Q: What does transition-state theory on rev-vdW-DF2//r2SCAN+rVV10 give for the reaction Ru(CO)3(chd·H)* + H2 → Ru(CO)2(chd·H)(H2)* + CO on amorphous TiO2 with 4.1 OH per nm², carrying the product of O-H* + Ru(chd)(CO)3 → O-Ru(CO)3(chd·H)* (at a gas pressure of 10 Pa, in a 1.46 nm² simulation cell) (remark: not checked against measurements; a lower path may exist; one patch of a glass that a learned potential made; the ligand could probably leave far faster unaided; with estimated vibrations)?
A: The log10(net TOF / s⁻¹) at 150 °C, without competing reactions is -14.3, the log10(net TOF / s⁻¹) at 250 °C, without competing reactions is -10.9, the log10(net TOF / s⁻¹) at 350 °C, without competing reactions is -8.7 and the log10(net TOF / s⁻¹) at 450 °C, without competing reactions is -7.0.

Task: estimate the rev-vdW-DF2//r2SCAN+rVV10 result for the reaction C5H9O2* + H2O → tBuCOOH + OH* at a full inhibitor layer of pivalic acid (bound by tBuCOOH + OH* → C5H9O2* + H2O; 3.3 per nm²) on amorphous HfO2 surface with an OH density of 6.7 nm⁻² (1.19 nm² surface unit cell) (remark: r2SCAN+rVV10 missed its lab check on layers' densities and losses; one patch of a glass that a learned potential made).
Answer: energy of the adsorbed products relative to the separated reactants -0.11 eV, reaction energy between isolated reactants and isolated products 0.77 eV and energy cost of desorbing the volatile by-product 0.87 eV

Q: What does transition-state theory on rev-vdW-DF2//r2SCAN+rVV10 give for the reaction Si-H* + Hf(NEtMe)4 → Si-Hf(NEtMe)3* + HNEtMe (Hf(NEtMe)4 = tetrakis(ethylmethylamido)hafnium) on α-cristobalite SiO2(101) with a surface Si-H density of 4.9 nm⁻² (at a gas pressure of 10 Pa, in a 1.63 nm² simulation cell) (remark: this method missed its lab check on sticking probabilities; with estimated vibrations)?
A: The log10(net TOF / s⁻¹) at 150 °C, without competing reactions is -14.0, the log10(net TOF / s⁻¹) at 250 °C, without competing reactions is -12.5, the log10(net TOF / s⁻¹) at 350 °C, without competing reactions is -11.5 and the log10(net TOF / s⁻¹) at 450 °C, without competing reactions is -10.7.

Q: What does optB88-vdW//r2SCAN+rVV10 give for the reaction C3H9Si* + H2O → C3H10OSi + H* at a full inhibitor layer of (dimethylamino)trimethylsilane (bound by SiMe3(NMe2) + H* → SiC3H9* + C2H7N; 2.5 per nm²) on non-crystalline RuO2 skin on Ru(0001) carrying 3.8 OH groups per nm² (native oxide of ruthenium, modelled) (1.57 nm² surface unit cell) (remark: r2SCAN+rVV10 missed its lab check on layers' densities and losses; its electronic state is in doubt; one patch of a glass that a learned potential made)?
A: The energy of the adsorbed products relative to the separated reactants is -0.13 eV, the reaction energy between isolated reactants and isolated products is 0.78 eV and the energy cost of desorbing the volatile by-product is 0.92 eV.

Task: estimate the transition-state theory on rev-vdW-DF2//r2SCAN+rVV10 result for Mo(CO)6 adsorbed on hydroxylated rutile SnO2(110), with 4.7 terminal OH and 4.7 bridging OH per nm² (1.29 nm² cell, gas at 10 Pa) (remark: not checked against measurements; sensitive to the slab's thickness).
Answer: log10 of the equilibrium fractional coverage by the intact molecule at 250 °C, ignoring reactions -10.4

Q: What does transition-state theory on r2SCAN+rVV10 give for Mo(CO)6 adsorbed on a full inhibitor layer of trimethoxy(propyl)silane (bound by Si(nPr)(OMe)3 → SiC5H13O2* + CH3O*; 1.7 per nm²), less one molecule per cell, on clean TiN (100) facet (at a gas pressure of 10 Pa, in a 1.78 nm² simulation cell) (remark: not checked against measurements; the adsorbed precursor has a lower state, perhaps behind a barrier; with estimated vibrations)?
A: The log10 of the equilibrium fractional coverage by the intact molecule at 250 °C, ignoring reactions is -3.7.

Task: estimate the optB88-vdW//r2SCAN+rVV10 result for tetrakis(dimethylamido)hafnium adsorbed on a full inhibitor layer of (dimethylamino)dimethyl(octyl)silane (bound by SiMe2(nOct)(NMe2) → SiC11H26N* + CH3*; 1.3 per nm²) on clean W(110) (1.48 nm² surface unit cell) (remark: not checked against measurements; its electronic state is in doubt).
Answer: energy change on adsorption of the intact molecule (negative if bound) -1.08 eV

Q: What does r2SCAN+rVV10 give for the reaction O-H* + HfCl4 → O-HfCl3* + HCl at a full inhibitor layer of butanethiol (bound by BuSH + OH* → C4H9S* + H2O; 5.5 per nm²), less one molecule per cell, on hydroxylated (0001) surface of wurtzite ZnO with 5.6 bridging OH groups per nm² (1.44 nm² surface unit cell) (remark: not checked against measurements; other bonds change too; the polar slab has an unscreened field)?
A: The reaction energy between isolated reactants and isolated products is 0.02 eV.